Computed values

Formula	System	Theory	Remark	Result
surface reaction Si$_2$H$_6$* → SiH$_3$SiH$_2$* + H* over PtSi(011), Si-terminated, axes b < a < c, with a preadsorbed Cl density of 6.3 per nm²	A = 1.58 nm²	harmonic transition-state theory on RPBE//rev-vdW-DF2	the reactant is unbound in this method, so this means little	log10(k$_1$/s⁻¹), forward step, T = 200 °C -2.0; log10(k$_1$/s⁻¹), forward step, T = 300 °C 0.2; log10(k$_1$/s⁻¹), forward step, T = 400 °C 1.8
reaction Al(CH3)(Cp)* → Al(Cp)* + CH3* on Al/Cu-terminated θ-CuAl2(101)	-	harmonic transition-state theory on rev-vdW-DF2	this method missed its lab check on barriers	log10(k$_1$/s⁻¹), forward step, T = 200 °C 5.8; log10(k$_1$/s⁻¹), forward step, T = 300 °C 6.9; log10(k$_1$/s⁻¹), forward step, T = 400 °C 7.7; common logarithm of the rate constant of the back reaction in s⁻¹ per site, at 300 °C and unit coverages 6.0
reaction H2O2* → 2 OH* on Rh(111) precovered with 1.9 (MeCp) per nm²	A = 1.57 nm²	harmonic transition-state theory on r²SCAN+rVV10//rev-vdW-DF2	the same calculation in rev-vdW-DF2 missed its lab check on clean surfaces' barriers; the slab's lower magnetic state isn't used	log10(k$_1$/s⁻¹), forward step, T = 200 °C 11.9; log10(k$_1$/s⁻¹), forward step, T = 300 °C 12.2; log10(k$_1$/s⁻¹), forward step, T = 400 °C 12.3; common logarithm of the rate constant of the back reaction in s⁻¹ per site, at 300 °C and unit coverages -14.2
CH$_3$NCH* → CH$_2$NCH* + H* step on the (001) face of Al/Cu-terminated η2-CuAl, indexed with b < c < a	-	harmonic transition-state theory on rev-vdW-DF2	this method missed its lab check on barriers; the barrier may be too low, as DFT didn't follow the whole path	log10(k$_1$/s⁻¹), forward step, T = 200 °C 1.9; log10(k$_1$/s⁻¹), forward step, T = 300 °C 3.7; log10(k$_1$/s⁻¹), forward step, T = 400 °C 5.0; common logarithm of the rate constant of the back reaction in s⁻¹ per site, at 300 °C and unit coverages 6.8
the reaction AlH3(N(CH3)3)* → AlH3* + N(CH3)3* on Al/Rh-terminated RhAl(110) precovered with 15.8 Rh per nm²	1.01 nm² cell	harmonic transition-state theory on r²SCAN+rVV10//rev-vdW-DF2	the same calculation in rev-vdW-DF2 missed its lab check on clean surfaces' barriers; an adsorbed state may be short-lived; it may split as it lands; only an estimate, as no saddle converged; may be too fast, as any rise to the separated fragments isn't counted	log10(k$_1$/s⁻¹), forward step, T = 200 °C -5.7; log10(k$_1$/s⁻¹), forward step, T = 300 °C -2.4; log10(k$_1$/s⁻¹), forward step, T = 400 °C -0.1
*C$_2$H$_5$ → *CH$_3$CH + *H over Ir(100)	-	harmonic transition-state theory on optB88-vdW//rev-vdW-DF2	the same calculation in rev-vdW-DF2 missed its lab check on barriers	log10(k$_1$/s⁻¹), forward step, T = 200 °C 11.5; log10(k$_1$/s⁻¹), forward step, T = 300 °C 11.7; log10(k$_1$/s⁻¹), forward step, T = 400 °C 11.8; common logarithm of the rate constant of the back reaction in s⁻¹ per site, at 300 °C and unit coverages 7.5
dissociation of adsorbed HCOOH into adsorbed HCOO and H on Ru(10$\bar{1}$5) with 1.8 preadsorbed ethylbenzene molecules per nm²	1.69 nm² cell, PhEt: ethylbenzene	harmonic transition-state theory on r²SCAN+rVV10//rev-vdW-DF2	the same calculation in rev-vdW-DF2 missed its lab check on clean surfaces' barriers; an adsorbed state may be short-lived	log10(k$_1$/s⁻¹), forward step, T = 200 °C 8.6; log10(k$_1$/s⁻¹), forward step, T = 300 °C 9.4; log10(k$_1$/s⁻¹), forward step, T = 400 °C 9.9
N(CH$_3$)$_3$* → CH$_3$N(CH$_2$)CH$_3$* + H* over the clean Al-terminated D023-ZrAl$_3$(110) surface	-	harmonic transition-state theory on r²SCAN+rVV10//rev-vdW-DF2	the same calculation in rev-vdW-DF2 missed its lab check on barriers	log10(k$_1$/s⁻¹), forward step, T = 200 °C -1.9; log10(k$_1$/s⁻¹), forward step, T = 300 °C 0.6; log10(k$_1$/s⁻¹), forward step, T = 400 °C 2.4; common logarithm of the rate constant of the back reaction in s⁻¹ per site, at 300 °C and unit coverages -1.7; log10 γ at 300 °C, γ = reaction probability per gas-surface collision -5.7
fragmentation of surface-bound Ni(cyclo[CCHCHCHCH])(NO) into Ni(NO) and cyclo[CCHCHCHCH] adsorbates on aluminum-terminated NiAl(100)	-	harmonic transition-state theory on RPBE//rev-vdW-DF2	an adsorbate's ring lies on the surface, and has nearly left its metal; a lower path, on which other bonds change too, may exist	log10(k$_1$/s⁻¹), forward step, T = 200 °C 4.5; log10(k$_1$/s⁻¹), forward step, T = 300 °C 5.9; log10(k$_1$/s⁻¹), forward step, T = 400 °C 7.0
decomposition of the HCl adsorbate to Cl and H adatoms on mixed Al/Ru-terminated RuAl(110)	-	harmonic transition-state theory on RPBE//rev-vdW-DF2	the saddle is mainly another motion than the bond's breaking	log10(k$_1$/s⁻¹), forward step, T = 200 °C 12.9; log10(k$_1$/s⁻¹), forward step, T = 300 °C 12.9; log10(k$_1$/s⁻¹), forward step, T = 400 °C 12.9; common logarithm of the rate constant of the back reaction in s⁻¹ per site, at 300 °C and unit coverages 1.0; log10 γ at 300 °C, γ = reaction probability per gas-surface collision -1.8
reaction Ni(CH2CHCH2)(Cp)* → Ni(CH2CHCH2)* + (Cp)* on Ni/Si-terminated NiSi(111) precovered with 2.6 Si per nm²	A = 1.16 nm²	harmonic transition-state theory on rev-vdW-DF2	this method missed its lab check on clean surfaces' barriers; DFT didn't follow the whole path; may be too fast, as any rise to the separated fragments isn't counted	log10(k$_1$/s⁻¹), forward step, T = 200 °C 3.6; log10(k$_1$/s⁻¹), forward step, T = 300 °C 5.3; log10(k$_1$/s⁻¹), forward step, T = 400 °C 6.5
bond-breaking step CH$_3$CH$_2$OH* → CH$_2$CH$_2$OH* + hydrogen adatom on molybdenum (110) with a preadsorbed CH$_2$CHCHCH$_2$ density of 1.8 nm⁻²	A = 1.12 nm²	harmonic transition-state theory on r²SCAN+rVV10//rev-vdW-DF2	the same calculation in rev-vdW-DF2 missed its lab check on clean surfaces' barriers; the layer has a lower arrangement that the search missed	log10(k$_1$/s⁻¹), forward step, T = 200 °C 5.7; log10(k$_1$/s⁻¹), forward step, T = 300 °C 6.9; log10(k$_1$/s⁻¹), forward step, T = 400 °C 7.8; common logarithm of the rate constant of the back reaction in s⁻¹ per site, at 300 °C and unit coverages -0.1
reaction Ti(CH3CH(CH2)CH3)CpCl2* → Ti(CH3C(CH2)CH3)CpCl2* + H* on Al-terminated γ-TiAl(110)	-	harmonic transition-state theory on rev-vdW-DF2	this method missed its lab check on barriers; the barrier may be far too high, as the path may not begin at the reactant's lowest pose; further bonds break past the saddle	log10(k$_1$/s⁻¹), forward step, T = 200 °C 7.0; log10(k$_1$/s⁻¹), forward step, T = 300 °C 8.0; log10(k$_1$/s⁻¹), forward step, T = 400 °C 8.8; common logarithm of the rate constant of the back reaction in s⁻¹ per site, at 300 °C and unit coverages 9.8